Cs₃Y₂I₉ [P3̄m1, no. 164] was studied in DFT (r2SCAN), where its net magnetic moment μ equals 0.00 μB/atom. Within r2SCAN+U, Sr₇Cu₁₆ZnO₂₄ [Pm, no. 6] is found to have a net magnetic moment μ of 0.00 μB/atom. Within r2SCAN+rVV10, Cs₂NiTe₂S [P1, no. 1] is found to have a net magnetic moment μ of 0.00 μB/atom. PdPt₅ [Cmmm, no. 65] was studied in DFT (r2SCAN), where its net magnetic moment μ equals 0.16 μB/atom. Within r2SCAN+U, WMoO6 [Pnma] is found to have a net magnetic moment μ of 0.00 μB/atom. Within DFT (r2SCAN), zircon-type ZrSiO₄ is found to have a net magnetic moment μ of 0.00 μB/atom. Within r2SCAN+rVV10, NaMo₃Se₃ [P6₃/mmc, no. 194] is found to have a net magnetic moment μ of 0.00 μB/atom. Ta₂NiTeSe₄ [Cmcm, no. 63] was studied in r2SCAN+rVV10, where its net magnetic moment μ equals 0.00 μB/atom. Os3Ge4As3 [Im-3m] was studied in DFT (r2SCAN), where its net magnetic moment μ equals 0.00 μB/atom. Within r2SCAN+rVV10, KTi₂VSb₅ [Cmmm, no. 65] is found to have a net magnetic moment μ of 0.00 μB/atom. Within DFT (r2SCAN), Rh₃Al₂S [I4/mmm, no. 139] is found to have a net magnetic moment μ of 0.00 μB/atom. Na₂Hg₃In [P6̄m2, no. 187] was studied in r2SCAN+rVV10, where its net magnetic moment μ equals 0.00 μB/atom.